Calculated properties

crystal & space group & case & functional & remark & result & observed \\
\hline
wurtzite AlP & P63mc & Ge substituting for P, 1 in 18 & DFT-PBE & - & calculated max. energy gap near EF 1.629 eV; calculated energy separation between the highest filled and lowest empty states 0.000 eV & undoped AlP (phase not stated): band gap 2.45 eV (approximate) \\
tetragonal As2CaPd2(100) & I4/mmm, no. 139 & 8.6 Å film & MACE-MPA-0 (machine-learned potential) & - & surface energy per unit area 0.72 J m⁻² & - \\
rhombohedral AuNa3S2 & R-3c, no. 167 & neutral point defect H_i, 24-atom cell, from the pure elements & PET-OMat-S (machine-learned potential) & - & E_form 1.54 eV & - \\
orthorhombic ordered W0.25Mo0.75(010) & Immm, no. 71 & 8.9 Å film & DFT-r2SCAN & doubtful: it includes the strain energy of another functional's geometry & surface energy per unit area 3.12 J m⁻² & - \\
orthorhombic ordered NbAs0.5P0.5(010) & Imm2, no. 44 & 10.1 Å film & DFT (LDA) & - & surface energy per unit area 2.88 J m⁻² & - \\
cubic GeMo(001) & P213, no. 198 & 10.0 Å film & DFT-PBEsol & doubtful: it includes the strain energy of another functional's geometry & surface energy per unit area 1.96 J m⁻² & - \\
fcc cobalt(111) & - & 10.0 Å film & PW91 & - & DOS within ~0.2 eV of EF 1.106 states/eV per atom; spin polarization around the Fermi energy -72.81 %; highest spin magnetic moment among all atomic sites 1.754 μB & - \\
orthorhombic CoGe6Ni2 & Immm, no. 71 & - & MACE-MPA-0 (machine-learned potential) & - & heat of formation -0.17 eV atom⁻¹ & - \\
cuprite (cuprous oxide) & - & (111) surface, 12.5 Å film & DFT-PBE & - & E_vac − E_CBM 4.35 eV & Cu2O (cuprite, Pn-3m): electron affinity 3.1 eV (300 K, approximate) \\
trigonal CaSb2Zn2 & P-3m1, no. 164 & point defect In_Zn, 1 in 12 & DFT-r2SCAN & - & DOS within ~0.4 eV of EF 0.118 states/eV per atom & - \\
MoNiSi & - & (110) film, about 10 Å thick (on the ordered crystal's own axes), with Nb for the outermost Mo & DFT-PBE & - & avg. NN distance rNN 2.375 Å; thickness between the outermost atoms 8.085 Å; shortest interatomic distance between a substituted site and the remainder of the film 2.374 Å & - \\
rock-salt MgS & Fm-3m & (001) surface, 7.8 Å film & DFT-PBE & - & E_vac − E_CBM 2.85 eV & - \\